RPBE//rev-vdW-DF2 gives the reaction Si2H6* + F* → SiH3SiH2* + HF* on Mo(110) precovered with 10.7 F per nm² (1.12 nm² of surface per periodic cell) (remark: the layer rearranges into a higher form than its reference, and a lower one may exist; an adsorbed state may be short-lived; it may split as it lands; the layer has a lower arrangement that the search missed; a lower minimum lies just before the saddle) an E_act vs. separately adsorbed reactants of 1.06 eV. rev-vdW-DF2 predicts that the reaction CH3C(C)C(CH)CH3* + O* → CH3C(C)C(C)CH3* + OH* on Ru(0001) (remark: this method missed its lab check) has an E_act vs. separately adsorbed reactants of 1.51 eV. r²SCAN+rVV10//rev-vdW-DF2 predicts that the reaction Ir(Cp)* + H* → Ir* + CpH* on Ir(211) (remark: the same calculation in rev-vdW-DF2 missed its lab check; the saddle is mainly another motion than the bond's breaking) has an E_act vs. separately adsorbed reactants of 1.62 eV.